Simulation summary

Formula & Symmetry & System & experimental value & Theory & Remark & Result \\
\hline
HgCdC4N4Se4 & P1 & I dopant on a Se site, 1 out of 8 & - & r²SCAN & - & calculated widest gap near the Fermi level 1.364 eV; calculated gap between filled and empty levels 0.277 eV \\
MgZn3Si2O8 & C2 & neutral Zn vacancy (site 2 of 2), 28-atom cell & - & r²SCANh & - & calculated widest gap near the Fermi level 4.014 eV; net spin moment of the cell 2 μB; largest spin moment on one atom 0.386 μB \\
ordered AlP0.75As0.25 & Amm2 & neutral P vacancy defect (site 1 of 4), 32-site supercell & - & HSE06 & doubtful: a hybrid seldom loses a moment, so this one has probably kept a false state from its start & calculated widest gap near the Fermi level 1.446 eV; calculated gap between filled and empty levels 0.000 eV; net spin moment of the cell 0.000 μB; largest spin moment on one atom 0.000 μB \\
Zn8S3Se2Te3 & Pm & P substituting for Se (site 2 of 2), 1 in 4 & - & mBEEF & - & calculated widest gap near the Fermi level 1.412 eV; calculated gap between filled and empty levels 0.000 eV \\
AgS2 & Cc & neutral S vacancy (site 4 of 4), 36-atom cell & - & r²SCAN+D4 & - & calculated widest gap near the Fermi level 1.478 eV; calculated gap between filled and empty levels 1.478 eV \\
silver sulfoiodide (Ag3SI) & R3 & As dopant on a S site, 1 out of 7 & undoped Ag3SI (β, Pm-3m): optical gap = 1.11 eV (298 K, annealed, photoacoustic spectroscopy) & r²SCAN+rVV10 & - & calculated widest gap near the Fermi level 0.674 eV; calculated gap between filled and empty levels 0.000 eV \\
ordered PbSe0.25Te0.75 & P-1 & - & - & PBEsol & - & calculated widest gap near the Fermi level 0.538 eV; calculated gap between filled and empty levels 0.538 eV \\
silver(I) disulfate (Ag2S2O7) & P-1 & Au dopant on an Ag site (5-fold site), 1 out of 8 & - & PBEsol & - & calculated widest gap near the Fermi level 2.019 eV; calculated gap between filled and empty levels 2.019 eV \\